formula & symmetry & system & theory & computed band gap [eV] \\
\hline
monoclinic K2CdSbH & P2_1/m & - & HSE06 & 1.5 \\
GaBiO4 & Cmmm & (100) surface, 9.9 Å film & HSE06 & 0.2 \\